compound, space group, functional, result
tetragonal Ti₂VPt₉, "P4/mmm, tetragonal", r2SCAN, net magnetization 0.15 μB/atom
triclinic Cu₂Co₃O₈, "P1̄, triclinic", r²SCAN+U, mean atomic volume 9.0 Å3/atom